α-cristobalite SiO2(101) (4.9 F/nm²) with 3.7 HF/nm² added, recoil ejection of SiF2(OH) from the surface, SiF2(OH) recoiling as a unit along the outward normal, bound to the surface by 1 Si–O bond, its Si initially 1.03 Å below the uppermost atom, 1.63 nm² supercell at 0 K | DFT (r2SCAN) | Si–O bond length to the surface before the recoil 1.63 Å | r(Si–O) within the group, before the kick 1.61 Å | mean r(Si-F) in the group before the kick 1.58 Å | r(O–H) within the group, before the kick 0.99 Å | total QTAIM charge of the group prior to recoil 0.80 e | initial Bader charge of the Si recoil atom 3.24 e